Simulation summary

With r2SCAN+rVV10, we obtain for polar orthorhombic (Pca21) ZrO2 with Al on 6.25% of the cation sites and Cl on 3.12% of the anion sites (stress-free, one quasi-random Zr30Al2O62Cl2 cell) a mean Bader charge of Al of 2.58 e, a mean Bader charge of Zr of 2.68 e, a mean Bader charge of O of -1.36 e and a mean Bader charge of Cl of -0.77 e. With PBEsol on r2SCAN geometries, we obtain for substitutional Mg on the Hf site in amorphous Hf41Si11N48 (mean over sites) (remark: not checked against measurements; a learned potential made the glass) a substitution energy (against bulk Mg and bulk Hf) of 1.58 eV. Calculations on indium oxide in Ia-3, cubic (bixbyite-type structure, in tension along [110], other stresses relaxed) with r2SCAN yield a transverse strain (along [001], at 1% tensile strain) of -0.3 %, a transverse strain (along [001], at 2.5% tensile strain) of -0.8 %, a transverse strain (along [001], at 5% tensile strain) of -1.7 %, a transverse strain (along [001], at 7.5% tensile strain) of -2.6 %, a transverse strain (along [001], at 10% tensile strain) of -3.4 % and a transverse strain (along [001], at 12.5% tensile strain) of -4.2 %. With RPBE//rev-vdW-DF2, we obtain for the conversion of Ru(acac)2(CO)2* to co-adsorbed Ru(acac)(CO)2* and acac* on Ru(10-15) covered beforehand with 8.9 H per nm² (1.69 nm² cell, acac: acetylacetonate) (remark: the barrier may be too high, as the path starts above the reactants' lowest state; the clean surface was searched harder than the layer; DFT didn't follow the whole path; it binds differently on the clean surface; the clean surface's value is doubtful) an energy of the transition state less that on the clean surface, both relative to the gas of 1.83 eV. Calculations on the reactant complex of the gas-phase abstraction Co(EtCp)2 + H → Co(cyclo[C(CHCH3)CHCHCHCH])(EtCp) + H2 (triplet) with ωB97M-V//ωB97X-D3(BJ) (remark: not checked against measurements) yield an enthalpy at 298 K relative to the separated reactants of -91.8 kJ/mol. Calculations on a Zn atom (bonded to 4 O; 3.09 Å from the defect) at interstitial H (charge -1; as a hydroxyl; nearest metals Zn at 2.3 Å, Zn at 2.4 Å, Zn at 2.6 Å, Ga at 2.6 Å and Zn at 2.6 Å) in amorphous Ga-Zn oxide (Ga:Zn = 1:5) with r2SCAN (remark: such values missed their lab check; a learned potential made the glass; metals trap two of the electrons, and in HSE06 such forms are almost never as stable as charge +1; includes a lasting rearrangement of the glass; the sign means little, as η is near 1) yield a quadrupole coupling C_Q of ⁶⁷Zn of 12.9 MHz and a field-gradient asymmetry η of 0.96. With HSE06, we obtain for a regular As–As bond with an extra S near the interface of As-terminated In0.5Ga0.5As(001) capped by Al2O3 (1.2 Å into the In0.5Ga0.5As from interface 1, the upper As-terminated (001) face of In0.5Ga0.5As against Al2O3) (remark: one site in one model) a net spin moment (charge state -1) of 1 μB, a length of the S atom's shortest bond, to As (charge state -1) of 2.273 Å, an intrinsic atomic orbital (IAO) charge of the S atom (charge state -1) of -0.34 e and a largest Hirshfeld spin of one atom, on As (charge state -1) of 0.30 μB. With G0W0@ωB97X-D3(BJ)//ωB97X-D3(BJ), we obtain for gaseous Si5H12 (name: neopentasilane) a binding energy of occupied level 1 (counted from the highest, with levels of like energy grouped) of 10.1 eV, a binding energy of occupied level 2 (counted from the highest, with levels of like energy grouped) of 12.5 eV, a binding energy of occupied level 3 (counted from the highest, with levels of like energy grouped) of 13.0 eV, a binding energy of occupied level 4 (counted from the highest, with levels of like energy grouped) of 15.0 eV, a binding energy of occupied level 5 (counted from the highest, with levels of like energy grouped) of 17.9 eV and a binding energy of occupied level 6 (counted from the highest, with levels of like energy grouped) of 19.1 eV. With HSE06, we obtain for a silicon vacancy near the interface of SiO2 with the two polar faces of 4H-SiC in model 3 (5.8 Å into the 4H-SiC from interface 1, the Si face, (0001), of 4H-SiC against SiO2, at a site bonded to 4 C) (remark: one site in one model; the defect moves or rebonds away from this site; includes a wider rearrangement of the stack; this method missed its lab check) an effective correlation energy U (charge +1) of 0.72 eV and an effective correlation energy U (charge 0) of 0.26 eV. With PBE0-D3(BJ)//ωB97X-D3(BJ), we obtain for the initial complex formed between Rh(OH)Cl2 and H2O in the gas phase before protolytic cleavage to Rh(OH)2Cl and HCl (singlet) (remark: not checked against measurements; a ground state's spin is unsure) an enthalpy at 298 K relative to the separated reactants of -84.9 kJ/mol. With TASK on r2SCAN geometries, we obtain for GaP (F-43m) with 6.25% of the Ga atoms replaced by Zn (1.5×10²¹ cm⁻³) (periodic array of neutral dopants, at the undoped r2SCAN lattice, no spin-orbit coupling) (remark: the same calculation in HSE06 missed its lab check) a computed change in the band gap on doping (between the host-like band edges) of -0.034 eV. With LDA on r2SCAN+rVV10 geometries, we obtain for a wurtzite AlN(0001) thin-film capacitor with its top and bottom Pt(111) electrodes shorted together (8 cation planes thick, fcc Pt strained to fit the film, abrupt single-domain model, with 1 N added for each outermost cation at its top interface, at the top electrode) (remark: the same calculation in r2SCAN+rVV10 missed its lab check; an electrode reconstructed; includes any change in the interface's bonding) a change in the electron barrier on polarization switching (pointing away from the electrode minus toward it) of 1.59 eV. With TASK on r2SCAN geometries, we obtain for In2O3:Ge (Ia-3, [Ge] = 4.8×10²⁰ cm⁻³, 1.56% of In sites) (periodic array of neutral dopants, site beside 6 O, at the undoped r2SCAN lattice, site symmetry -3, no spin-orbit coupling) (remark: not checked against measurements; another form is close in energy, and other methods may prefer it) a number of free electrons per dopant of 1. Calculations on an adlayer of atomic Ni on Ni/Si-terminated NiSi(010) (axes b < a < c) (1.16 nm² cell) with optB88-vdW//rev-vdW-DF2 (remark: not checked against measurements; the surface itself rearranges; at best metastable in rev-vdW-DF2; may be far too high, as forms that rebuild the surface were set aside) yield a mean formation energy per adsorbate (23.4 per nm², against Ni(s)) of 0.05 eV. Calculations on a Ga atom (with a share of the trapped electrons; neighbours O at 1.87, 1.88 and 1.92 Å; nearest metal Ga at 2.39 Å; 1.69 Å from the defect) at an O vacancy (charge 0; the missing O was bonded to 2 Ga and 1 Zn; nearest metals Ga at 1.7 Å, Ga at 1.7 Å, Zn at 2.8 Å, Ga at 3.2 Å and Ga at 3.3 Å) in amorphous oxide with a metal composition of In:Ga:Zn = 1:3:2 with HSE06 ΔSCF on r2SCAN geometries (remark: not checked against measurements; a learned potential made the glass) yield a core-level Ga 2p binding-energy shift (relative to its element's mean in the defect-free film) of -0.21 eV. With HSE06, we obtain for the complex formed by H in an interstitial position and a Sc substitutional on Hf (H_i–Sc_Hf) in monoclinic hafnium oxide (charge +1, spin 1/2, about C1 symmetry, nucleus: O with 2 Hf at 2.15 to 2.19 Å and 1 Sc at 2.27 Å, with the most spin) a net p spin on the atom (in its PAW sphere) of 0.645 electrons.